First-principles data

rev-vdW-DF2//r2SCAN+rVV10 gives Mo(CO)6/a-SiO2 (dried surface, strained exposed Si, 1.4 free OH nm⁻²) (associative (non-dissociative) adsorption at 0.69 nm⁻²) (remark: the same calculation in r2SCAN+rVV10 missed its lab check; one small patch, and a learned potential made the glass; the surface is metastable, as it has a lower form) an adsorption energy (negative if bound) of -0.51 eV.